Computed values

α-cristobalite SiO2(101) with 4.9 Cl per nm², bis(cyclopentadienyl)ruthenium adsorbed, 1.63 nm² cell by ωB97M-V//r2SCAN+rVV10 (remark: not checked against measurements) -> molecular adsorption energy (negative if bound) -0.58 eV
amorphous HfO2 (6.7 OH per nm²) after chemisorption of molybdenocene dihydride (MoCp2H2) as O-MoH(C5H5)2* at O-H* sites with release of H2, reaction MoH(C5H5)2* + H2 → MoH2(C5H5)* + CpH, 1.19 nm² cell by HSE06-D3(BJ)//r2SCAN+rVV10 (remark: not checked against measurements; a lower path may exist; one patch of a glass that a learned potential made; the reference surface relaxed to a lower form) -> activation barrier (from the adsorbed state) 1.88 eV, transition-state energy (relative to the separated reactants) 1.74 eV
clean Cu(110) surface, reaction Ru(tmm)(CO)3 → C7H5O3Ru* + H* (by C-H scission; Ru(tmm)(CO)3 = tricarbonyl(trimethylenemethane)ruthenium), 1.08 nm² cell by optB88-vdW//r2SCAN+rVV10 (remark: r2SCAN+rVV10 missed its lab check on barriers; a higher saddle may lie on the way) -> transition-state energy (relative to the separated reactants) -0.90 eV
clean W(110) surface, reaction HfCl4 → HfCl3* + Cl* at a full inhibitor layer of acetone (bound by acetone → C3H5O* + ½ H2; 4.7 per nm²), less one molecule per cell,, 1.48 nm² cell, gas at 10 Pa by transition-state theory on optB88-vdW//r2SCAN+rVV10 (remark: not checked against measurements; a lower path may exist; from a constrained structure, not a true saddle; no saddle was found; with estimated vibrations) -> log10 of the forward rate per site in s⁻¹, ignoring the reverse reaction (250 °C) 2.0
(111)-oriented TiN terminated by a full monolayer of fluorine instead of the next plane of nitrogen, reaction F* + MoOCl4 → Cl* + MoOFCl3, 0.93 nm² cell by rev-vdW-DF2//r2SCAN+rVV10 (remark: not checked against measurements; a structure isn't fully relaxed; other bonds change too; the product isn't quite the equation's) -> reaction energy (from the separated reactants to the separated products) 3.00 eV
Ru(0001), with a full layer of H in fcc hollows, reaction Ru(tmm)(CO)3 → Ru(tmm)(CO)2* + CO* (Ru(tmm)(CO)3 = tricarbonyl(trimethylenemethane)ruthenium), 1.01 nm² cell by r2SCAN+rVV10 -> Bader charge of the reacting C atom at the transition state 0.88 e
β-Si3N4(0001) with 6.0 OH and 6.0 NH per nm², carrying the product of O-H* + Ru(EtCp)(NC4H4) → O-Ru(EtCp)* + pyrrole, reaction Ru(EtCp)* + H2 → RuH(EtCp)* + H* (with that H on an atom that held the fragment), 1.50 nm² cell by HSE06-D3(BJ)//r2SCAN+rVV10 (remark: not checked against measurements; the slab has a lower form) -> activation barrier (from the adsorbed state) 1.08 eV, transition-state energy (relative to the separated reactants) 0.45 eV, reaction energy (from the separated reactants to the adsorbed products) -0.23 eV